First-principles data

PET-OMat-S+D3(BJ) (machine-learned potential) run on monoclinic Sn2PtS2Se4 [#8], ultrathin sheet, 1 layer finished: ΔEf = -0.3 eV atom⁻¹